Formula	Symmetry	System	Theory	Remark	Result
Y2Ca2CAs2	P-6m2, #187	-	PBE	doubtful	electronic density of states near the Fermi level (within about 0.2 eV) 0.100 states/eV per atom
Ni3IrGeSi3	Pm, #6	-	PBE	-	electronic density of states near the Fermi level (within about 0.2 eV) 0.278 states/eV per atom
SnZnN2	P-6m2, #187	-	LAK	-	electronic density of states near the Fermi level (within about 0.2 eV) 0.216 states/eV per atom
ZnCu7	P2/m, #10	uniaxial strain ε = -1% along [100]	PBEsol	-	electronic density of states near the Fermi level (within about 0.2 eV) 0.322 states/eV per atom; σ_uniaxial (tensile > 0) -1.646 GPa
InSe	Pnma, #62	-	WC	-	electronic density of states near the Fermi level (within about 0.2 eV) 0.263 states/eV per atom
In2NAs	P3m1	-	PBEsol	-	electronic density of states near the Fermi level (within about 0.2 eV) 0.197 states/eV per atom
Ta7W	Im-3m	-	PW91	-	electronic density of states near the Fermi level (within about 0.2 eV) 1.234 states/eV per atom
CrB-type ZrCu	-	-3% (100) biaxial strain	MS2	-	electronic density of states near the Fermi level (within about 0.2 eV) 1.086 states/eV per atom; mean Fermi velocity ⟨vF⟩ 2.473 10⁵ m/s
Sn2C5Si	R3m, #160	-	PW91	-	electronic density of states near the Fermi level (within about 0.2 eV) 0.072 states/eV per atom
Ti3Mo4	C2/m	-	r2SCAN	-	electronic density of states near the Fermi level (within about 0.2 eV) 1.058 states/eV per atom
Nb2CaBaO6	Amm2, #38	-	AM05	-	electronic density of states near the Fermi level (within about 0.2 eV) 0.256 states/eV per atom
Ru4NbTaTi2	P4/mmm, #123	-	WC	doubtful	electronic density of states near the Fermi level (within about 0.2 eV) 0.861 states/eV per atom
half-Heusler MnCoSb	F-43m	-	LDA	doubtful	electronic density of states near the Fermi level (within about 0.2 eV) 1.263 states/eV per atom; degree of spin polarisation around EF -46.63 %
Pt3AgCuIn	P-6m2	at 2.5 GPa	PBEsol	-	electronic density of states near the Fermi level (within about 0.2 eV) 0.454 states/eV per atom
Al5Cu3	Pm, #6	uniaxial strain ε = +1% along [100]	PBEsol	-	electronic density of states near the Fermi level (within about 0.2 eV) 0.308 states/eV per atom
Rh3Cu3In2	R-3m	-	revPBE	-	electronic density of states near the Fermi level (within about 0.2 eV) 0.709 states/eV per atom
LiGaTi2O6	P4/mmm	-	PBE	-	electronic density of states near the Fermi level (within about 0.2 eV) 0.326 states/eV per atom
In2Ag2Au3Si3	Pm, #6	-	PBEsol	-	electronic density of states near the Fermi level (within about 0.2 eV) 0.317 states/eV per atom
WSi2	P6/mmm	-	LAK	-	electronic density of states near the Fermi level (within about 0.2 eV) 0.394 states/eV per atom
Sn3CuO4	P4mm, #99	-0.8% (001) biaxial strain	PBE+D3(BJ)	-	electronic density of states near the Fermi level (within about 0.2 eV) 0.211 states/eV per atom; elastic strain energy 1.379 meV atom⁻¹; avg. in-plane stress (+ = tension) -1.590 GPa
TiSnTaSe6	-	sheet, on the lattice of TiSnTaS6	r2SCAN	-	electronic density of states near the Fermi level (within about 0.2 eV) 0.227 states/eV per atom
fluorite-type Al2Pt	-	-	WC	-	electronic density of states near the Fermi level (within about 0.2 eV) 0.398 states/eV per atom; mean Fermi velocity ⟨vF⟩ 9.911 10⁵ m/s
Mn2AuAgAs2	P-4m2, #115	-	PBE	-	electronic density of states near the Fermi level (within about 0.2 eV) 0.443 states/eV per atom; degree of spin polarisation around EF -12.25 %; largest local magnetic moment (spin contribution) 3.418 Bohr magnetons
TaVS5	Pm	-	PBE	-	electronic density of states near the Fermi level (within about 0.2 eV) 0.209 states/eV per atom
Ge3C2	Imm2, #44	-	rev-vdW-DF2	-	electronic density of states near the Fermi level (within about 0.2 eV) 0.156 states/eV per atom
Nb4C2PS	P-6m2, #187	-2.4% (0001) biaxial strain	LDA	-	electronic density of states near the Fermi level (within about 0.2 eV) 0.419 states/eV per atom
GeBiGaTe4	R3m	+1% biaxial strain in the (0001) plane	rev-vdW-DF2	doubtful	electronic density of states near the Fermi level (within about 0.2 eV) 0.273 states/eV per atom
TiSnEu2O6	P4/mmm, #123	-	PBEsol	doubtful	electronic density of states near the Fermi level (within about 0.2 eV) 0.461 states/eV per atom; degree of spin polarisation around EF 86.88 %
MoK2Cl6	Fm-3m, #225	-	PBE	-	electronic density of states near the Fermi level (within about 0.2 eV) 0.554 states/eV per atom; degree of spin polarisation around EF 100 %; largest local magnetic moment (spin contribution) 1.694 Bohr magnetons
GeSi3C3Sn	P3m1, #156	-0.75% (10-10) biaxial strain	GFN1-xTB (tight binding)	-	electronic density of states near the Fermi level (within about 0.2 eV) 0.130 states/eV per atom; elastic strain energy 1.438 meV atom⁻¹; avg. in-plane stress (+ = tension) -2.275 GPa
AlCuPt2	P4/mmm, #123	uniaxial strain ε = +1.5% along [110]	WC	-	electronic density of states near the Fermi level (within about 0.2 eV) 0.176 states/eV per atom; mean Fermi velocity ⟨vF⟩ 6.225 10⁵ m/s
WZrTe8	P422, #89	+3.6% (001) biaxial strain	optB86b-vdW	doubtful	electronic density of states near the Fermi level (within about 0.2 eV) 0.354 states/eV per atom